According to r2SCAN+rVV10//rev-vdW-DF2, the surface reaction PF(ads) → F(ads) + P(ads) on Al/Ni-terminated NiAl(110) (remark: the same calculation in rev-vdW-DF2 missed its lab check; the saddle is mainly another motion than the bond's breaking) has an activation barrier from the adsorbed reactant of 0.65 eV. At the optB88-vdW//rev-vdW-DF2 level, the reaction CH3C(O)CH2O* → CH2C(O)CH2O* + H* on Cu(111) (remark: the same calculation in rev-vdW-DF2 missed its lab check) shows an activation barrier from the adsorbed reactant of 1.20 eV. According to RPBE//rev-vdW-DF2, CH₃NH₂(a) → CH₃(a) + NH₂(a) at the Al-terminated Al₃Ti(110) surface has an activation barrier from the adsorbed reactant of 1.88 eV and an energy of the transition state relative to the gas-phase reactant of 1.30 eV. According to optB88-vdW//rev-vdW-DF2, the reaction (Cp)* → cyclo[CCHCHCHCH]* + H* on Rh(111) precovered with 3.0 I per nm² (1.01 nm² cell) (remark: the same calculation in rev-vdW-DF2 missed its lab check on clean surfaces' barriers) has an activation barrier from the adsorbed reactant of 1.26 eV, a reverse activation barrier from the separately adsorbed products of 0.49 eV and an energy of the transition state less that on the clean surface, both relative to the gas of 0.18 eV. According to optB88-vdW//rev-vdW-DF2, SiC(CH₃)(NCH₃)₂* → Me-amd* + Si* on the Ru(101̄1) surface (Me-amd: N,N'-dimethylacetamidinate) (remark: the same calculation in rev-vdW-DF2 missed its lab check) has an activation barrier from the adsorbed reactant of 0.08 eV. According to RPBE//rev-vdW-DF2, the dissociation of SiHI₂* into SiI₂* and H* on the Si-terminated TiSi(210) surface (lattice parameters b < c < a) (remark: a bond is so stretched that an adsorbate may be little more than its pieces; the barrier may be far too high, as the path may not begin at the reactant's lowest pose) has an activation barrier from the adsorbed reactant of 0.48 eV. At the rev-vdW-DF2 level, the reaction Hf(NH)I2* → HfI2* + NH* on Hf/N-terminated HfN(100) (remark: this method missed its lab check; the program warned about an electronic state) shows an activation barrier from the adsorbed reactant of 2.19 eV. At the optB88-vdW//rev-vdW-DF2 level, MoO₂F* dissociation to MoO₂* + F* on Si/Mo(110) with 16.9 Si atoms/nm² (1.12 nm² cell) (remark: the same calculation in rev-vdW-DF2 missed its lab check on clean surfaces' barriers; the surface itself rearranges; the layer rearranges into a higher form than its reference, and a lower one may exist; an adsorbed state may be short-lived; the barrier may be too high, as the path starts above the reactants' lowest state) shows an activation barrier from the adsorbed reactant of 0.76 eV.